DFT (PBEsol) run on W3S5Te (#8), two-dimensional structure, N = 2 layers (remark: doubtful) finished: valence band maximum below the vacuum level = 4.46 eV
DFT (PBE) run on alpha-GeTe (R3m), (11-20) surface, 8.5 Å film finished: valence band maximum below the vacuum level = 4.70 eV
HSE06@PBE run on Si, (001)-oriented surface, hydrogen-terminated film, 21.8 Å thick finished: valence band maximum below the vacuum level = 5.11 eV
DFT (PBEsol) run on GeSi3 (#160), (11-20)-oriented surface, hydrogen-terminated film, 5.8 Å thick finished: valence band maximum below the vacuum level = 4.76 eV
DFT (PBE) run on scheelite LaNbO4, (001)-oriented surface, 11.7 Å slab finished: valence band maximum below the vacuum level = 6.91 eV
MS2 run on t-HfO2, (100)-oriented surface, 8.8 Å slab finished: valence band maximum below the vacuum level = 5.17 eV
r2SCAN+D3(BJ) run on 3C-SiC, (110)-oriented surface, hydrogen-terminated film, 13.9 Å thick finished: valence band maximum below the vacuum level = 5.29 eV
r2SCAN+rVV10 run on PbO (lead oxide) (#31), two-dimensional structure, N = 4 layers finished: valence band maximum below the vacuum level = 4.80 eV